Calculated properties

crystal, case, theory, remark, "In 1s binding energy shift without final-state effects, relative to the In average in the defect-free film [eV]", defect-induced initial-state shift in the In 1s binding energy of the same atom [eV]
amorphous In-Zn mixed oxide with a molar In-to-Zn ratio of 5:1, "In atom (bonded to 6 O; to 5 O without the defect; 2.70 Å from the defect) at interstitial H (charge +1; as a hydroxyl; nearest metals Zn at 2.5 Å, Zn at 2.5 Å, In at 2.7 Å, In at 2.7 Å and In at 2.8 Å)", DFT-r2SCAN, "not checked against measurements; a learned potential made the glass; without the cell's charged background, about 0.2 eV higher per unit of positive charge; with the core hole its sign may differ", -0.28, -0.10
amorphous form of In2O3, "In atom (bonded to 5 O; 3.97 Å from the defect) at an O vacancy (charge 0; the missing O was bonded to 4 In; nearest metals In at 1.8 Å, In at 1.9 Å, In at 2.2 Å, In at 2.9 Å and In at 3.5 Å)", DFT-r2SCAN, not checked against measurements; a learned potential made the glass; it may ionize in a larger cell; with the core hole its sign may differ, -0.09, -0.01